Simulation summary

Compound  System  Functional  Remark  Shortest interfacial O-La bond, adsorbate O to substrate La [Å]  Shortest interfacial C-O bond, adsorbate C to substrate O [Å]  Shortest H···O hydrogen-bond distance (surface O-H donor) [Å]  Largest change in C–O bond distance upon adsorption [Å]
CO$_2$* on hexagonal La$_2$O$_3$(0001) hydroxylated to 10.0 OH per nm²  intact molecule, surface coverage 0.83 nm^-2  r²SCAN+rVV10  one of several forms of this termination; the surface is metastable, as it has a lower form; a bond of the surface opens  2.67  1.37  2.19  0.106